First-principles data

HfVP [Pnma, No. 62]
functional: GGA-PBE
volume: 15.0 Å³/atom

Zr3SiO8 [C2/m]
functional: GW (G0W0 from PBE)
theoretical smallest direct gap: 4.061 eV

CdZnSeTe [R3m]
functional: GGA-PBE
formation energy: -0.49 eV/atom

In3PAs2 [Imm2, No. 44]
functional: r²SCAN+D3(BJ)
shear modulus (Hill average): 30.91 GPa
Young's modulus (Hill average): 79.71 GPa
Poisson's ratio (Hill average): 0.289
Vickers hardness (empirical estimate): 4.667 GPa
longitudinal speed of sound in a polycrystal: 4.414 km/s

ordered Sc0.375Al0.625N [Pm, No. 6]
functional: r2SCAN meta-GGA
lowest optical phonon at the zone centre (negative if imaginary): 138.6 cm⁻¹
mean electronic relative permittivity: 5.082
long-wavelength refractive index (mean over directions): 2.254

ordered Hf0.5Ti0.5Si2 [Amm2, No. 38]
functional: GGA-PBE
lattice constant a: 3.617 Å
lattice constant b: 3.612 Å
lattice constant c: 14.13 Å
density: 6.093 g/cm³
mean distance to the nearest neighbour: 2.537 Å

ordered GaTe0.5Se0.5 [P-6m2, No. 187]
functional: PBEsol+D3(BJ)
elastic constant C33: 54.62 GPa
elastic constant C44: 14.39 GPa

GeSi2C2 [R3m, No. 160]
functional: PET-OMAD-S (machine-learned potential)
volume: 12.4 Å³/atom

SnSi3O8 [Immm], -1% biaxial strain in the (001) plane
functional: MS2
theoretical smallest direct gap: 4.037 eV

ordered InTe0.5Se0.5, two-dimensional structure, uniaxially strained in-plane by +2%, normal to a shortest lattice vector, remaining dimensions unchanged
functional: HSE06 hybrid DFT
theoretical smallest direct gap: 1.853 eV

TiB2 [P6/mmm], on the lattice of HfB2
functional: PET-OMat-S (machine-learned potential)
remark: without LO-TO splitting
highest zone-center phonon: 756 cm-1

Hf3ZrO8 [C2/m], -1% biaxial strain in the (001) plane
functional: GGA-PBE
volume: 12.5 Å³/atom

TaSTe [R3m], on the lattice of MoSTe
functional: GGA-PBEsol
density of states within about 0.2 eV of the Fermi level: 1.272 states/eV per atom
mean Fermi velocity: 1.958 10⁵ m/s

Na [Im-3m]
functional: GGA-PBE
density of states within about 0.2 eV of the Fermi level: 0.468 states/eV per atom
mean Fermi velocity: 10.51 10⁵ m/s
Drude plasma energy (mean over directions): 5.978 eV
resistivity times mean free path, ρλ (mean over directions): 14.18 10⁻¹⁶ Ω m²
experiment: plasma energy 5.91 eV (from optical plasma edge, core polarisation neglected)

NaBiO2 [R-3m]
functional: GGA-PBEsol
formation energy: -1.32 eV/atom

Ni2Cu3 [I4/mmm], +2% uniaxial strain along [110]
functional: GGA-PBE
remark: doubtful
density of states within about 0.2 eV of the Fermi level: 0.821 states/eV per atom